Computed values

monoclinic InVO4 (C2/m) by HSE06 => theoretical minimum direct band gap 4.68 eV